Calculated properties

Crystal	Symmetry	Theory	Result
Co(C2H8N2)(C2O4)	P-1, #2	r²SCAN+rVV10	pressure coefficient of the band gap dE_g/dP -18.9 meV/GPa; calculated V(dE_g/dV) 0.51 eV; calculated logarithmic volume derivative of the minimum direct bandgap 0.49 eV; d(log moment)/d(log volume) -0.01; bulk modulus B 27.1 GPa
MnRuGe	P-62m	r2SCAN meta-GGA	g(EF) 0.32 per eV per atom
Nb4CuInC2	P-6m2	r2SCAN meta-GGA	formation enthalpy -0.40 eV/atom
LaTiSiO5	C2/c	r²SCAN+U	B0 142 GPa
FeAu3O6	C2/m, #12	HSE06 hybrid DFT	calculated direct band gap 2.43 eV; calculated band gap with SOC 2.35 eV
NH4V(NH3)O(PO4)	P2_1, #4	HSE06 hybrid DFT	magnitude of the largest V magnetic moment within atomic spheres 0.71 μ_B; magnitude of the largest O magnetic moment within atomic spheres 0.10 μ_B
La2Cu4Zn3Al	P-4m2, #115	r2SCAN meta-GGA	average Bader volume of La 22.4 Å³; average Bader volume of Cu 18.6 Å³; average Bader volume of Zn 16.8 Å³; average Bader volume of Al 13.2 Å³
HfZr6Zn5	Immm, #71	r2SCAN meta-GGA	imaginary part of the interband dielectric function at 3 eV 15; imaginary part of the interband dielectric function at 5 eV 7.5
Sc4RhPd5	C2/m, #12	r2SCAN meta-GGA	formation enthalpy -0.90 eV/atom
NbRhGe	F-43m	r2SCAN meta-GGA	E(VB) − E(VB−1) 1.62 eV
BaPdSn	P2_1/c, #14	r2SCAN meta-GGA	CIE 1976 lightness 73; a* coordinate in CIELAB color space 5; CIE b* 3; chroma (C*ab) 6
ordered Sr0.95Ca0.05	P4/mmm, #123	r2SCAN meta-GGA	electric field gradient Vzz at Ca 0.16 ×10²¹ V/m²; asymmetry parameter of the electric field gradient at Ca 0.00; magnitude of the Ca quadrupole coupling constant 0.153 MHz; highest nuclear quadrupole resonance frequency of calcium 0.033 MHz
ZnS	P3m1, #156	r2SCAN meta-GGA	3d-projected electron count per Zn site in the occupied bands 10; mean energy of the filled zinc 3d states measured from the valence band edge -6.14 eV; 3p-projected electron count per S site in the occupied bands 5.2; mean energy of the filled sulfur 3p states measured from the valence band edge -2.63 eV
Ti3Zn4	R-3, #148	r2SCAN meta-GGA	g(EF) 0.56 per eV per atom
Ca3TlN	Pm-3m	r2SCAN meta-GGA	imaginary part of the interband dielectric function at 3 eV 2.7; imaginary part of the interband dielectric function at 5 eV 3.7
Mg30NiNbO32	P4/mmm, #123	r²SCAN+U shifted to the HSE06 gap	refractive index extrapolated to infinite wavelength 1.73; ε_inf 2.99; real refractive index (589 nm) 1.70; long-wavelength Δn 0.008; birefringence at 589 nm 0.055; direct-transition absorption onset at α = 1 × 10⁴ cm⁻¹ 1.93 eV